Calculated properties

Q: What does r2SCAN meta-GGA give for a neutral arsenic monovacancy in RbAsO2 (Pbcm) (vs. pure elements, 32 atoms/cell)?
A: The formation energy is 6.29 eV.

Task: estimate the DFT (PBEsol) result for tetragonal antiperovskite Cr3NAs (remark: doubtful).
Answer: heat of formation -0.40 eV per atom

Q: What does r2SCAN+D3(BJ)-ATM give for the (111) surface of Nb2Ru6B (Fm-3m) (4.5 Å film)?
A: The specific surface energy is 3.00 J/m².

Task: estimate the AM05 result for the (001) surface of Y4PdNi (C2/c) (film 5.1 angstroms in thickness) (remark: doubtful: it includes the strain energy of another functional's geometry).
Answer: specific surface energy 1.14 J/m²

Task: estimate the DFT (PBEsol) result for Fe3RhCo2 (P4/mmm).
Answer: bulk modulus B 221 GPa

Task: estimate the r2SCAN meta-GGA result for Cu substituting for Au in Fe2RhAu (P4/mmm) (1 in 8).
Answer: cell parameter a 3.862 Å, unit cell dimension c 3.721 Å, average of the 12 shortest interatomic distances from the doping site 2.644 Å and relative change in mean atomic volume -1.254 %

Q: What does HSE06 hybrid DFT give for selenium-site iodine (next to 3 Cd and 1 Hg) in Cd4Hg3S5Se2 (Cm) (site fraction 1/6)?
A: The theoretical width of the largest electronic gap close to EF is 0.244 eV and the theoretical HOMO-LUMO energy gap ΔEHL is 0.000 eV.

Task: estimate the r2SCAN+D3(BJ) result for a sheet of VPt3S4Se4 (Pm) (1 layer).
Answer: heat of formation -0.46 eV per atom

Q: What does PET-OMat-S (machine-learned potential) give for a neutral Si-on-Ge antisite in Sn2GeSi9 (Pmm2) (48-atom cell, from the pure elements)?
A: The formation energy is -0.01 eV.

Q: What does r2SCAN meta-GGA give for a neutral tellurium interstitial in ordered YTe0.5S0.5 (P63/mmc) (simulation box of 32 atoms)?
A: The largest displacement of a host atom is 2.244 Å.

Q: What does HSE06 hybrid DFT give for Ge substituting for B (site 2 of 2) in InB4Sb5 (Cm) (1 in 12)?
A: The average DOS within approximately ±0.4 eV of the Fermi level is 0.121 states/eV per atom.

Q: What does HSE06 hybrid DFT give for selenium-site iodine in W3Se2Te4 (P-6m2) (site fraction 1/8)?
A: The theoretical HOMO-LUMO energy gap ΔEHL is 0.000 eV.